First-principles data

## amorphous In-Ga-Zn oxide (In:Ga:Zn = 5:1:6), O atom (bonded to 1 In, 1 Ga and 2 Zn; 3.52 Å from the defect) at interstitial H (charge -1; as a hydroxyl; nearest metals In at 2.7 Å, Zn at 2.7 Å, Ga at 2.8 Å, Zn at 2.8 Å and Zn at 3.3 Å)
HSE06 on r²SCAN geometries results
remark: such values missed their lab check; a learned potential made the glass; it may ionize in a larger cell; metals trap two of the electrons, and in HSE06 such forms are almost never as stable as charge +1
quadrupole coupling C_Q of ¹⁷O: -2.17 MHz

## nickel at the coincidence-lattice interface of molybdenum (110) with the tantalum-terminated (0001) face of WC-type TaN, 1 solute per 1.05 nm², 15:14 surface unit cell match, twist angle 0.4°, TaN strain 1.4% and -0.7%
r2SCAN meta-GGA results
remark: not checked against measurements; an idealized interface, with no sites tried inside the TaN; the host has moments that may be an artifact
free-surface segregation energy from a substitutional site in bulk Mo (negative if bound) (solute on the TaN fracture surface): -1.20 eV

## C (Fd-3m), Ga substitutional (Ga_C), charge 0, spin 1/2, about C3v symmetry, nucleus: C with 3 C at 1.49 to 1.50 Å and 1 Ga at 1.86 Å, with the most spin
r²SCAN on HSE06 geometries results
remark: in a test radical the isotropic part was over 25% off the all-electron value
isotropic ¹³C hyperfine coupling a: 52.2 MHz
axial ¹³C hyperfine coupling b (A∥ = a + 2b): 36.1 MHz

## otherwise H-covered Ge(001)-2×1, reaction I* + H* → HI(g) (recombinative desorption) at facing atoms of two dimer rows (Ge-I and Sn-H), 2.56 nm² cell
HSE06-D3(BJ)//r²SCAN+rVV10 results
remark: not checked against measurements; its electronic state is in doubt
reaction energy (to the separated products): 2.53 eV
desorption energy of the gaseous product: 0.40 eV

## reactant complex (RC) for IrCl(CO)3 + (CH3)2NNH2 → Ir(CH3N(CH3)NH)(CO)3 + HCl (protolysis, gas phase), S = 0
PBE0-D3(BJ)//ωB97X-D3(BJ) results
remark: not checked against measurements
enthalpy at 298 K relative to the separated reactants: -39.2 kJ/mol

## added Hf atom in a-Si3N4, defect charge +4, energetically preferred site of each cell, arithmetic mean over cells
r2SCAN meta-GGA results
remark: a learned potential made the glass; the guest binds to a flaw of the glass in some cells
Bader charge of Hf: 2.49 e
net spin moment: 0.0 μB

## Si(111):H, reaction GaCH3(g) + H* → GaH(CH3)* (insertion in a surface bond) at a surface Si atom, cell cross-section 1.15 nm² parallel to the surface
RPBE//r²SCAN+rVV10 results
remark: not checked against measurements
adsorption energy before reaction (negative if bound): 0.26 eV
reaction energy (from the separated reactants to the product): -0.66 eV

## OH-terminated amorphous InGaZnO4 (6.9 OH nm⁻²), N atom (bonded to 2 C and Hf; N-C 1.45 Å, N-Hf 2.01 Å; one of 2 alike) of intact adsorbed Hf(NEtMe)4, θ = 0.43 nm⁻²
PBEsol ΔSCF on r²SCAN+rVV10 geometries results
remark: not checked against measurements; one small patch, and a learned potential made the glass; the surface is metastable, as it has a lower form; at best metastable, as a reacted form is lower
core-level N 1s binding-energy shift (relative to N bonded to 2 C and Hf in gaseous Hf(NEtMe)4): -0.27 eV